Computed values

tetragonal HfNbRh6 (P4/mmm), neutral Hf antisite on the Rh site (HfRh) (site 1 of 2), 32-atom cell by GGA-PBEsol -> density of states within about 0.4 eV of the Fermi level 0.703 states/eV per atom
rhombohedral TlIn4I5 (R-3m), neutral In antisite on the I site (InI) (site 1 of 3), 30-atom cell by r2SCANh -> theoretical widest gap near the Fermi level 0.565 eV, net spin moment of the cell 2 μB, largest spin moment on one atom 0.270 μB
CuAlTe2 (I-42d) by r²SCAN -> lattice constant a 6.045 Å, lattice constant c 12.00 Å [measured: a = 5.93 Å]
HfZrO (P3m1), neutral Zr-on-Hf antisite, 27-atom cell by r²SCAN -> density of states within about 0.4 eV of the Fermi level 0.261 states/eV per atom
tetragonal ZnInAlTe4 (I-4), Zr-for-In substitution (ZrIn), 1 in 5 by r2SCAN+D3(BJ) -> net spin moment of the cell 1 μB, largest spin moment on one atom 0.631 μB
cubic HfZr3N (Pm-3m) by HSE12 -> theoretical band gap 0.00 eV
Cs2NaTiF6 (Fm-3m), (110) surface, 6.2 Å film by DFT-LDA (remark: doubtful: it includes the strain energy of another functional's geometry) -> surface energy 0.52 J/m²
monoclinic ordered PtS0.5Se1.5 (Pm), sheet, 1 layer by r2SCAN+rVV10 (remark: doubtful) -> ionization potential 6.17 eV
HfZrSnSe6, Ta-for-Zr substitution (TaZr) in a sheet, 1 in 4 by GGA-PBEsol -> work function 5.53 eV
ZrNiAl-type LaPdSn(10-10) slab, 19.7 Å film by PET-OMat-S (machine-learned potential) -> surface energy 0.90 J/m²
tetragonal BaCuSe2 (P4/nmm) by HSE12s -> theoretical band gap 0.00 eV
trigonal Nb2VCN2 (P3m1), S-for-C substitution (S(C)) (6-fold site), 1 in 8 by r2SCAN+SOC -> density of states within about 0.4 eV of the Fermi level 0.405 states/eV per atom
antifluorite Mg2Ge, Ag-for-Mg substitution (AgMg), 1 in 16 by MS2 (remark: doubtful: the cell isn't fully relaxed) -> net spin moment of the cell 0.471 μB, largest spin moment on one atom 0.038 μB
tetragonal Li2TlI3 (P-4m2) by GGA-PBEsol -> elastic constant C33 29.45 GPa, elastic constant C44 5.36 GPa, Poisson's ratio (Hill average) 0.353, longitudinal speed of sound in a polycrystal 2.282 km/s, transverse speed of sound in a polycrystal 1.086 km/s, elastic Debye temperature 113.6 K
ZrTi2PtSi4 (Pm) by r2SCAN+rVV10 -> density of states within about 0.4 eV of the Fermi level 0.535 states/eV per atom
monoclinic CuAs3O8 (C2/m), Ni-for-Cu substitution (NiCu), 1 in 4 by r²SCAN (remark: doubtful) -> net spin moment of the cell 3 μB
TiMo3Se3Te5 (P1), S substituting for Se (next to 1 Mo and 2 Ti), 1 in 6 by vdW-DF-cx (remark: doubtful: it includes the strain energy of another functional's geometry) -> substitution energy -0.73 eV
tetragonal Ni2AlO4 (I4_1/amd), neutral Ni monovacancy (VNi), 28-atom cell, from the pure elements by r²SCAN (remark: doubtful) -> defect formation energy 3.60 eV
monoclinic Y2IrNi(1 0 0) slab (P2_1/m), 5.2 Å film by HSE -> density of states within about 0.2 eV of the Fermi level 0.500 states/eV per atom
monoclinic FeCo3Pt(0 1 0) slab (P2_1/m), 3.6 Å film by PBEsol+DMFT -> largest lasting moment of a d shell in the paramagnet 2.882 μB, largest instantaneous moment of a d shell 2.999 μB
tetragonal LaRhAsF(1 0 1) slab (P4/nmm), 10.9 Å film by AM05 (remark: doubtful: it includes the strain energy of another functional's geometry) -> surface energy 0.99 J/m²
orthorhombic RuAl2 (Fddd), Be-for-Ru substitution (BeRu), 1 in 8 by r2SCAN+D3(BJ) -> theoretical gap between filled and empty levels 0.000 eV
orthorhombic CsBeF3(1 0 0) slab (P2_12_12_1), 7.2 Å film by GGA-PBEsol -> electron affinity 0.76 eV
orthorhombic Ca5Zn2Sb (Fmmm), neutral Zn monovacancy (VZn) (site 1 of 2), 32-atom cell by GGA-PBEsol -> density of states within about 0.4 eV of the Fermi level 0.840 states/eV per atom
BaMgAgGa (R3m) by PET-OMat-S (machine-learned potential) -> volume 28.9 Å³ per atom
Ca3Ir2Ga (R-3c), neutral Ir interstitial, 24-atom cell by HSE -> density of states within about 0.4 eV of the Fermi level 0.363 states/eV per atom
cubic YNi4In (F-43m), neutral In monovacancy (VIn), 24-atom cell, from the pure elements by GGA-PBEsol -> defect formation energy 1.66 eV
trigonal Cs3RbNa2As2(11-20) slab (P3m1), 10.8 Å film by MS-B86bl -> electron affinity 1.78 eV
hexagonal Sc3C2Sb (P6_3/mmc), neutral Sc antisite on the Sb site (ScSb), 36-atom cell, from the pure elements by GGA-PBEsol -> defect formation energy 1.05 eV
monoclinic TaNb2Al9(1 0 0) slab (C2/m), 8.6 Å film by DFT-LDA -> theoretical band gap 0.00 eV
tetragonal SrZn3Ga (I4mm) by GGA-PBEsol -> density of states within about 0.4 eV of the Fermi level 0.439 states/eV per atom
RuCo3Si8 (Fmmm), neutral Co vacancy (site 1 of 2), 24-atom cell by r²SCAN -> density of states within about 0.4 eV of the Fermi level 0.368 states/eV per atom